Computed values

| formula | symmetry | system | functional | result |
|---|---|---|---|---|
| Sn₃PtRh₂La₃ | P31m | neutral vacancy on the tin sublattice, 27-atom cell | WC | density of states within about 0.4 eV of the Fermi level 0.580 states/eV per atom |
| Al₂Ti₃HfC₂ | P3m1 | neutral carbon interstitial, 32-atom cell | r2SCAN-L | density of states within about 0.4 eV of the Fermi level 0.423 states/eV per atom |
| Ga₄Pt₃Sr | P4/mmm | nickel dopant on a platinum site (5-fold site), 16.7% Ni | rVV10 | density of states within about 0.4 eV of the Fermi level 0.469 states/eV per atom |
| LaZnAsN | P63mc | neutral N-on-As antisite, 32-atom cell | N12 | density of states within about 0.4 eV of the Fermi level 0.758 states/eV per atom |
| MoTiCN | P3̄m1 | tin dopant on a titanium site (next to 6 N), 1 in 8 | r²SCAN | density of states within about 0.4 eV of the Fermi level 0.418 states/eV per atom |
| Ti₄LaCa₃O₁₂ | Pm | sulfur dopant on an oxygen site (site 4 of 8), 1 in 24 | N12 | density of states within about 0.4 eV of the Fermi level 0.261 states/eV per atom |
| Cu₃Si₂ | R3̄m | neutral antisite silicon on the copper sublattice (next to 6 Cu and 6 Si), 35-atom cell | HSE | density of states within about 0.4 eV of the Fermi level 0.204 states/eV per atom |
| NiZrSi | P4/nmm | copper dopant on a nickel site, 1 in 8 | GGA-PBEsol | density of states within about 0.4 eV of the Fermi level 0.591 states/eV per atom |
| Ag₂AuPd₅ | Pbam | neutral antisite gold on the palladium sublattice (site 1 of 3), 32-atom cell | r²SCAN | density of states within about 0.4 eV of the Fermi level 0.787 states/eV per atom |
| Ti | P6/mmm | - | HSE | density of states within about 0.4 eV of the Fermi level 0.639 states/eV per atom |
| LaZnAl2Si | I4mm | Hf substituting for La, 1 in 9 | mBEEF | density of states within about 0.4 eV of the Fermi level 0.449 states/eV per atom |
| Pd₆Y₂Sb₃ | P31m | tin dopant on an antimony site, 1 in 9 | TM | density of states within about 0.4 eV of the Fermi level 0.445 states/eV per atom |
| Sc4PdNi2Cu | R-3m | - | HSE12s | density of states within about 0.4 eV of the Fermi level 0.516 states/eV per atom |
| InCo₄S₈ | F4̄3m | - | HSE | density of states within about 0.4 eV of the Fermi level 0.374 states/eV per atom |
| Pt₄RhTa₅ | P4/mmm | - | r²SCAN | density of states within about 0.4 eV of the Fermi level 0.596 states/eV per atom |
| CoNdSi₃ | I4mm | - | r²SCAN | density of states within about 0.4 eV of the Fermi level 0.765 states/eV per atom; spin polarisation near the Fermi level 59.88 %; largest spin moment on one atom 3.168 μB |